Calculated properties

Formula, Space group, System, Method, Surface energy σ [J/m2], measured
C3H5LiO4, P21/c, "(010) surface, ending in H over O", r2SCAN+rVV10, 0.33, -
NiAsS (110) surface, P2_13, "top layer S, then Ni2AsS", r²SCAN, 0.98, -
W3P (110) surface, I-42m, "top layer W, then 2 W", r²SCAN, 1.76, -
Cu2MgSiSe4, Pmn21, "(110) surface, ending in MgSe over CuSe", r²SCAN, 0.30, -
bcc Nb (211) surface, -, "top layer a half layer of Nb, then Nb", r²SCAN, 2.44, "Nb (Im-3m): mean surface energy 2.1 J/m² (high temperature, near melting point)"
Tl2Sn2S3 (100) surface, C2/c, "top layer a half layer of S, then TlSn", r2SCAN+rVV10, 0.41, -
Ca3GeN3 (10-11) surface, R-3, "top layer Ca, then N", r²SCAN, 1.18, -
CuWO3F2, P21/m, "(001) surface, ending in half a plane of Cu over 2 F", r²SCAN, 0.75, -
ThAu2Si2 (101) surface, I4/mmm, "top layer a half layer of Th, then Au", r²SCAN, 1.15, -
BaRhRuO6 (0001) surface, P312, "top layer a half layer of Ba, then 3 O", r²SCAN, 0.76, -
K3Pt2O4 (010) surface, Cmcm, "top layer K, then 2 K", r²SCAN, 0.36, -
Fe2B (010) surface, Fddd, "top layer Fe, then Fe2B2", r²SCAN, 2.60, -
InP3 (01-12) surface, R-3m, "top layer 2 P, then P", r²SCAN, 0.85, -
LaRh2Si2N, I4/mmm, "(103) surface, ending in half a plane of N over Rh", r²SCAN, 1.50, -
YRhIn (10-10) surface, P-62m, "top layer Y, then Rh", r²SCAN, 1.36, -
ZrSnBi (100) surface, P4/nmm, "top layer a half layer of ZrSnBi, then ZrSnBi", r2SCAN+rVV10, 1.32, -